Calculated properties

Task: estimate the PBE result for LiBeSi in P4/nmm.
Answer: cell volume per atom 13.5 A^3/atom